Computed values

| Formula | Symmetry | Theory | Remark | Result |
|---|---|---|---|---|
| ZrPdSn | F-43m | r²SCAN | signs depend on the cell's orientation | ionic Pockels coefficient r41 -0.67 pm/V |
| cubic In7GeIrO8 | F-43m, #216 | r²SCAN | signs depend on the cell's orientation | ionic Pockels coefficient r41 -1.36 pm/V |
| monoclinic BaAu2GeSe2S2 | C2, #5 | r2SCAN and r2SCAN+rVV10 | signs depend on the cell's orientation | ionic Pockels coefficient r61 3.50 pm/V; ionic Pockels coefficient r63 -2.48 pm/V; ionic Pockels coefficient r43 -2.38 pm/V; ionic Pockels coefficient r32 -0.24 pm/V; ionic Pockels coefficient r22 0.12 pm/V; ionic Pockels coefficient r52 -0.06 pm/V |
| hexagonal CaAlAsO | P6_3mc, #186 | r²SCAN | signs depend on the cell's orientation | ionic Pockels coefficient r13 1.17 pm/V; ionic Pockels coefficient r51 0.76 pm/V; ionic Pockels coefficient r33 -0.58 pm/V |
| MgZnTe2 | R3m | r2SCAN and r2SCAN+rVV10 | signs depend on the cell's orientation | ionic Pockels coefficient r33 -0.06 pm/V; ionic Pockels coefficient r22 -0.03 pm/V; ionic Pockels coefficient r13 0.18 pm/V; ionic Pockels coefficient r51 -0.09 pm/V |
| monoclinic Pb3ZrTi2O9 | Cm, #8 | r²SCAN | signs depend on the cell's orientation | ionic Pockels coefficient r13 -26.7 pm/V; ionic Pockels coefficient r62 21.7 pm/V; ionic Pockels coefficient r33 18.8 pm/V; ionic Pockels coefficient r11 16.1 pm/V; ionic Pockels coefficient r53 17.1 pm/V; ionic Pockels coefficient r42 12.0 pm/V |
| orthorhombic aluminum thiophosphate | I222, #23 | r2SCAN and r2SCAN+rVV10 | signs depend on the cell's orientation | ionic Pockels coefficient r41 0.00 pm/V; ionic Pockels coefficient r52 0.10 pm/V; ionic Pockels coefficient r63 0.20 pm/V |
| triclinic CuAl3Se5 | P1, #1 | r²SCAN | signs depend on the cell's orientation | ionic Pockels coefficient r31 -0.38 pm/V; ionic Pockels coefficient r21 0.41 pm/V; ionic Pockels coefficient r53 -0.34 pm/V; ionic Pockels coefficient r41 0.26 pm/V; ionic Pockels coefficient r62 0.33 pm/V; ionic Pockels coefficient r63 0.21 pm/V |
| Al7Te10 | R32 | r2SCAN and r2SCAN+rVV10 | signs depend on the cell's orientation | ionic Pockels coefficient r11 0.04 pm/V; ionic Pockels coefficient r41 -0.29 pm/V |
| orthorhombic ordered Ga0.5Al0.5N | Pmc2_1, #26 | r²SCAN | signs depend on the cell's orientation | ionic Pockels coefficient r33 1.26 pm/V; ionic Pockels coefficient r13 -0.67 pm/V; ionic Pockels coefficient r23 -0.72 pm/V; ionic Pockels coefficient r51 -0.44 pm/V; ionic Pockels coefficient r42 -0.44 pm/V |
| Sr2YAlS5 | Cmc21 | r²SCAN | signs depend on the cell's orientation | ionic Pockels coefficient r23 -0.76 pm/V; ionic Pockels coefficient r42 -0.63 pm/V; ionic Pockels coefficient r33 -0.51 pm/V; ionic Pockels coefficient r51 0.02 pm/V; ionic Pockels coefficient r13 0.00 pm/V |
| hexagonal Rb2Se2 | P-62m, #189 | r2SCAN and r2SCAN+rVV10 | signs depend on the cell's orientation | ionic Pockels coefficient r11 -0.25 pm/V |
| orthorhombic BaAg2SiS4 | I222, #23 | r²SCAN | signs depend on the cell's orientation | ionic Pockels coefficient r52 2.50 pm/V; ionic Pockels coefficient r41 2.02 pm/V; ionic Pockels coefficient r63 1.44 pm/V |
| tetragonal Ag2ZnSiSe4 | I-4, #82 | r²SCAN | signs depend on the cell's orientation | ionic Pockels coefficient r41 -1.10 pm/V; ionic Pockels coefficient r63 -0.84 pm/V; ionic Pockels coefficient r51 0.20 pm/V; ionic Pockels coefficient r13 -0.14 pm/V |
| hexagonal potassium octafluorotantalate | P6_3mc, #186 | r²SCAN | signs depend on the cell's orientation | ionic Pockels coefficient r33 0.02 pm/V; ionic Pockels coefficient r51 -0.14 pm/V; ionic Pockels coefficient r13 -0.02 pm/V |
| half-Heusler NbRuSb | F-43m, #216 | r²SCAN | signs depend on the cell's orientation | ionic Pockels coefficient r41 -1.15 pm/V |
| half-Heusler TiCoAs | - | r²SCAN | signs depend on the cell's orientation | ionic Pockels coefficient r41 -1.03 pm/V |
| orthorhombic LiB6C | Amm2, #38 | r²SCAN | signs depend on the cell's orientation | ionic Pockels coefficient r42 -0.11 pm/V; ionic Pockels coefficient r23 -0.09 pm/V; ionic Pockels coefficient r33 0.16 pm/V; ionic Pockels coefficient r13 0.12 pm/V; ionic Pockels coefficient r51 0.13 pm/V |
| tetragonal ordered CdTe0.5S0.5 | P-4m2, #115 | r2SCAN and r2SCAN+rVV10 | signs depend on the cell's orientation | ionic Pockels coefficient r51 -0.85 pm/V; ionic Pockels coefficient r13 -0.62 pm/V |
| hexagonal BiTa7O19 | P6_322, #182 | r²SCAN | signs depend on the cell's orientation | ionic Pockels coefficient r41 -1.12 pm/V |
| orthorhombic bismuth tantalate | Pnc2, #30 | r²SCAN | signs depend on the cell's orientation | ionic Pockels coefficient r51 9.57 pm/V; ionic Pockels coefficient r33 6.29 pm/V; ionic Pockels coefficient r23 4.93 pm/V; ionic Pockels coefficient r13 4.38 pm/V; ionic Pockels coefficient r42 3.64 pm/V |
| orthorhombic ordered Sr0.5Ca0.5HfO3 | Pmc2_1, #26 | r²SCAN | signs depend on the cell's orientation | ionic Pockels coefficient r51 0.80 pm/V; ionic Pockels coefficient r13 0.29 pm/V; ionic Pockels coefficient r42 0.29 pm/V; ionic Pockels coefficient r23 0.28 pm/V; ionic Pockels coefficient r33 0.23 pm/V |
| orthorhombic phospham | P2_12_12_1, #19 | r²SCAN | signs depend on the cell's orientation | ionic Pockels coefficient r41 1.46 pm/V; ionic Pockels coefficient r63 0.57 pm/V; ionic Pockels coefficient r52 0.51 pm/V |
| rhombohedral ABBF | R3, #146 | r2SCAN and r2SCAN+rVV10 | signs depend on the cell's orientation | ionic Pockels coefficient r33 -0.93 pm/V; ionic Pockels coefficient r22 -0.63 pm/V; ionic Pockels coefficient r11 0.23 pm/V; ionic Pockels coefficient r51 -0.45 pm/V; ionic Pockels coefficient r13 0.11 pm/V; ionic Pockels coefficient r41 -0.15 pm/V |
| tetragonal AgMg2AlS4 | I-42m, #121 | r²SCAN | signs depend on the cell's orientation | ionic Pockels coefficient r63 0.35 pm/V; ionic Pockels coefficient r41 0.20 pm/V |
| trigonal zinc titanium nitride | P3m1, #156 | r²SCAN | signs depend on the cell's orientation | ionic Pockels coefficient r51 29.1 pm/V; ionic Pockels coefficient r22 -0.61 pm/V; ionic Pockels coefficient r13 -0.50 pm/V; ionic Pockels coefficient r33 1.83 pm/V |
| trigonal SnB2O3F2 | P31m, #157 | r²SCAN | signs depend on the cell's orientation | ionic Pockels coefficient r33 5.30 pm/V; ionic Pockels coefficient r51 2.21 pm/V; ionic Pockels coefficient r13 1.84 pm/V; ionic Pockels coefficient r11 0.91 pm/V |
| monoclinic K3La(AsO4)2 | P2_1, #4 | r²SCAN | signs depend on the cell's orientation | ionic Pockels coefficient r22 0.88 pm/V; ionic Pockels coefficient r12 -0.43 pm/V; ionic Pockels coefficient r32 0.17 pm/V; ionic Pockels coefficient r52 0.15 pm/V; ionic Pockels coefficient r41 0.15 pm/V; ionic Pockels coefficient r43 0.05 pm/V |
| orthorhombic CuBSe2 | Pna2_1, #33 | r²SCAN | signs depend on the cell's orientation | ionic Pockels coefficient r13 -0.21 pm/V; ionic Pockels coefficient r33 -0.38 pm/V; ionic Pockels coefficient r51 -0.03 pm/V; ionic Pockels coefficient r42 -0.23 pm/V; ionic Pockels coefficient r23 -0.09 pm/V |
| triclinic TeSe | P1, #1 | r2SCAN and r2SCAN+rVV10 | signs depend on the cell's orientation | ionic Pockels coefficient r11 -9.49 pm/V; ionic Pockels coefficient r62 2.20 pm/V; ionic Pockels coefficient r21 0.73 pm/V; ionic Pockels coefficient r22 3.77 pm/V; ionic Pockels coefficient r63 -2.64 pm/V; ionic Pockels coefficient r23 -2.32 pm/V |
| wurtzite ZnTe | P63mc | r2SCAN and r2SCAN+rVV10 | signs depend on the cell's orientation | ionic Pockels coefficient r33 -0.17 pm/V; ionic Pockels coefficient r13 0.31 pm/V; ionic Pockels coefficient r51 0.21 pm/V |
| orthorhombic SrCaZnSbAs | Cmc2_1, #36 | r2SCAN and r2SCAN+rVV10 | signs depend on the cell's orientation | ionic Pockels coefficient r42 0.41 pm/V; ionic Pockels coefficient r23 -0.16 pm/V; ionic Pockels coefficient r13 -0.25 pm/V; ionic Pockels coefficient r51 0.11 pm/V; ionic Pockels coefficient r33 1.37 pm/V |